Calculated properties

Crystal & Symmetry & System & Theory & Remark & Ionisation energy [eV] \\
\hline
InSbSTe$_{2}$ & No. 6 & two-dimensional (2D) nanosheet, 2L & HSE06+D3 & doubtful & 5.70 \\
Cu$_{2}$CdGeSeTe$_{3}$ & No. 8 & (010)-oriented surface, 8.5 Å thick layer & HSE06 hybrid DFT & - & 5.58 \\
SnZnS$_{2}$ & No. 8 & two-dimensional (2D) nanosheet, 1L nanosheet & DFT-LDA & doubtful & 6.13 \\
KHBr2 & I4/mcm & (100) surface, 14.5 Å film & TASK & - & 7.22 \\
Mo$_{5}$S$_{7}$SeTe$_{2}$ & - & two-dimensional (2D) nanosheet & GGA-PBEsol & doubtful & 5.45 \\
AuCl2K & C2/m, monoclinic & (0 1 0)-oriented surface, 14.8 Å thick film & HSE06 hybrid DFT & - & 6.91 \\
beta-SrHN & - & (010)-oriented surface, 3.9 Å thick layer & HSE12 & - & 3.81 \\
NaHS (sodium hydrosulfide) & No. 160 & (11$\bar{2}$0)-oriented surface, 15.5 Å thick layer & r2SCAN meta-GGA & - & 5.66 \\